First-principles data

| Formula | Method | Hf–N distance in the transition state, breaking bond [Å] | Magnitude of the TS imaginary frequency with the slab atoms held fixed [cm^-1] | q_Bader(ads) at the TS [e] | E_ZPE(TS) − E_ZPE(IS) [eV] |
|---|---|---|---|---|---|
| HfN(100) surface step HfNBr(a) → HfBr(a) + N(a) (Hf/N-terminated face) | rev-vdW-DF2 | 3.02 | 70 | -1.17 | -0.03 |